Simulation summary

Within r²SCAN+rVV10, tetragonal ordered ZnTe<sub>0.5</sub>Se<sub>0.5</sub> (space group P-4m2, tetragonal) is found to have a lattice thermal conductivity along the most conductive direction at 300 K (BTE, r2SCAN) of 13.47 W/m·K. tetragonal MgZr<sub>4</sub>N<sub>5</sub> (space group I4/m, tetragonal) was studied in r²SCAN, where its difference in reflectivity between polarization directions at a wavelength of 555 nm equals 21 points. Within r²SCAN, the (001) surface of Cu2CdGeTe3Se (space group Cm) (remark: may be polar) is found to have an E<sub>surf</sub> of 0.8 J/m^2. Within HSEsol, PbTi2O6 (space group Pbcn) is found to have a heat of formation of -2.5 eV atom⁻¹. Within r²SCAN+rVV10, the (201) surface plane of tetragonal Cs<sub>3</sub>PdF<sub>5</sub> (space group P4/mbm, tetragonal) (remark: may be polar) is found to have an E<sub>surf</sub> of 0.5 J/m^2. Within r²SCAN, the (102) surface plane of tetragonal Hf<sub>2</sub>NbAl (space group P4/mmm, tetragonal) is found to have an E<sub>surf</sub> of 2.0 J/m^2. Within r²SCAN, the (150) surface plane of β-molybdenum monoboride (space group Cmcm, orthorhombic) is found to have an E<sub>surf</sub> of 3.0 J/m^2. cubic LiSiB (space group F-43m, cubic) was studied in a fit to the RPA's screening (on r²SCAN's bands), where its inverse range of the dielectric screening equals 1.33 Å⁻¹. Within r²SCAN, CrFe11Si4 (space group P4mm) is found to have a heat of formation of -0.1 eV atom⁻¹. CdIn4P4S (space group R3m) was studied in r²SCAN+rVV10, without spin-orbit coupling, over all directions, where its effective mass of electrons equals 0.10 mₑ. The (110) surface of Cr2TeO6 (space group P42/mnm) was studied in r²SCAN, where its E<sub>surf</sub> equals 1.2 J/m^2. Within strained cells' stresses (r²SCAN), monoclinic Zn<sub>3</sub>SeS<sub>2</sub> (space group Cc, monoclinic) (temperature: 900, bands: hse06, carriers: holes, doping: 19) is found to have an AMSET input longitudinal modulus of 119 GPa. orthorhombic ordered HgSe<sub>0.75</sub>S<sub>0.25</sub> (space group Pmn2<sub>1</sub>, orthorhombic) was studied in r²SCAN, where its K<sub>0</sub> equals 51 GPa. rhombohedral lithium selenate (space group R-3, rhombohedral) was studied in DD-r²SCANH with spin-orbit coupling, where its E<sub>g</sub>^dir − E<sub>g</sub> (DD-r2SCANH) equals 0.05 eV. TiOSe (space group P213) was studied in r²SCAN, where its K<sub>0</sub> equals 141 GPa. RbPd3O6 (space group C2/m) was studied in r²SCANh, where its V/N equals 16 Å³/atom. tetragonal AgCuHgSiS<sub>4</sub> (space group I-4, tetragonal) was studied in r²SCAN, where its net magnetization equals 0.0 μ_B/atom. Within r²SCAN, rhombohedral Y<sub>3</sub>RuO<sub>6</sub> (space group R-3, rhombohedral) is found to have a phonon mean free path at 50% cumulative lattice thermal conductivity at 300 K (BTE, r2SCAN) of 71.8 nm and a τ<sub>4ph</sub>⁻¹/τ<sub>tot</sub>⁻¹ for heat-carrying modes (r2SCAN-BTE, T = 300 K) of 3.2 %. The (10-10) surface plane of hexagonal LiTl<sub>3</sub>Mo<sub>2</sub>O<sub>8</sub> (space group P6<sub>3</sub>mc, hexagonal) was studied in r²SCAN, where its ionisation energy equals 6.1 eV. Li2MgGeO4 (space group Pc) was studied in r²SCAN, where its V/N equals 11 Å³/atom. beta-MgMoO4 (space group C2/m) was studied in the Bethe-Salpeter equation for an X-ray absorption spectrum (on r²SCAN's bands) (remark: at one of O's 5 sites), where its BSE absorption cross-section at the first O K-edge peak equals 2.09 Mb. Within HSE, orthorhombic K<sub>2</sub>CuBr<sub>3</sub> (space group Pnma, orthorhombic) is found to have a calculated minimum direct band gap of 3.55 eV, a mass per unit volume of 3.39 g/cm³ and a formation energy ΔE<sub>cp</sub> relative to the most competing phases of -2 meV atom⁻¹. Within r²SCAN+U, triclinic MnIn<sub>2</sub>F<sub>6</sub> (space group P-1, triclinic) is found to have a mass per unit volume of 5.31 g/cm³ and a formation energy ΔE<sub>cp</sub> relative to the most competing phases of 4 meV atom⁻¹. Within r²SCAN+D4, the (0001) surface plane of trigonal La<sub>2</sub>RhBr<sub>2</sub> (space group P-3m1, trigonal) is found to have an E<sub>vac</sub> − E<sub>F</sub> of 4.8 eV. ScHfGaGe3 (space group Amm2) was studied in r²SCAN, where its intermediate-to-maximum principal plasma frequency ratio equals 0.90, its planar-surface α<sub>s</sub> equals 40 %, its luminous transmittance in daylight (10 nm film) equals 20 %, its LSPR quality factor −ε′/ε″ (λ = 633 nm) equals 0.00, its spectral reflectance at 633 nm equals 55 % and its difference in reflectivity between polarization directions at a wavelength of 633 nm equals 3 points. Within r²SCAN, rhombohedral MgAl<sub>10</sub>O<sub>16</sub> (space group R3m, rhombohedral) is found to have a r2SCAN high-frequency relative permittivity of 2.96. Within r²SCAN, monoclinic BaTi(PO<sub>4</sub>)<sub>2</sub> (space group C2/c, monoclinic) is found to have a V/N of 14 Å³/atom. The (10-10) surface plane of trigonal Hf<sub>2</sub>Pd<sub>3</sub>Zn (space group P-3m1, trigonal) was studied in r²SCAN, where its E<sub>surf</sub> equals 1.7 J/m^2. Within r²SCAN, the (001) surface plane of orthorhombic Cs<sub>2</sub>IrOCl<sub>5</sub> (space group Cmcm, orthorhombic) is found to have an E<sub>surf</sub> of 0.1 J/m^2. SrGa5 (space group P6/mmm) was studied in linear response in r²SCAN, where its electron-phonon coupling parameter λ<sub>el</sub>-ph equals 1.33. tetragonal Zr<sub>6</sub>MnZn<sub>5</sub> (space group P4/mmm, tetragonal) (wavelength: 555, thickness: 200) was studied in r²SCAN, where its CIELAB b* equals 1, its CIE 1976 a,b chroma equals 1, its planar-surface α<sub>s</sub> equals 45 %, its luminous transmittance in daylight (200 nm film) equals 0.00 %, its hyperbolic bandwidth equals 0.00 eV and its difference in reflectivity between polarization directions at a wavelength of 555 nm equals 1 points. tetragonal Be<sub>2</sub>SnGeP<sub>4</sub> (space group I-4, tetragonal) was studied in r²SCANh, where its heat of formation equals -0.3 eV atom⁻¹.